When oxygen vacancy (V_O) in amorphous indium gallium zinc oxide with In:Ga:Zn = 2:1:1 is calculated with DD-PBE0 + transition-state theory with r2SCAN prefactors (remark: a learned potential made the glass; not checked against measurements), the sample-to-sample standard deviation of the diffusion activation energy, charge +2, 100–400 °C is 0.22 eV.
When C on Si's site next to N on O's site in α-quartz SiO2 (P3221) (charge -1, atom: N with 1 C at 1.32 Å and 1 Si at 1.63 Å, part of the defect) is calculated with PBEsol ΔSCF on r2SCAN geometries (remark: such values missed their lab check), the ΔE_B(N 1s) relative to N_O (q = -1) is 0.81 eV.
When the gas-phase dissociative ionization e⁻ + NiCl2(OMe2) → NiCl(OMe2)⁺ + Cl + 2 e⁻ is calculated with ωB97M-V//ωB97X-D3(BJ) (remark: not checked against measurements), the thermodynamic threshold energy at 0 K is 11.00 eV.
When Ga-site Sn near the a-HfO2/a-InGa3Zn2O8 interface (z = 2.6 Å into amorphous InGa3Zn2O8, with z = 0 at interface 1) is calculated with HSE06 (remark: one site in one model; shallow levels aren't counted), the lowest-formation-energy charge state across the whole amorphous InGa3Zn2O8 band gap is 1 e.